Computed values

[r²SCAN] substitutional Al (Si site) at the (101) twin boundary of NiSi in the MnP structure, solute coverage of 0.99 nm⁻² (remark: a lower structure may exist): min. Al-Ni interatomic distance, d_min = 2.39 angstrom, min. Al-Si interatomic distance, d_min = 2.71 angstrom, Bader partial charge on the Al solute = 1.95 e, segregation-induced normal expansion of the grain boundary, relative to the undecorated boundary = 0.01 angstrom